GaNbF$_6$ (Fm$\bar{3}$m, No. 225) was studied in vdW-DF, where its calculated VBM–CBM gap equals 3.05 eV.
BaPbNb$_2$N$_2$O$_4$ (I4mm, No. 107) was studied in DFT (PBEsol), where its calculated VBM–CBM gap equals 0.92 eV.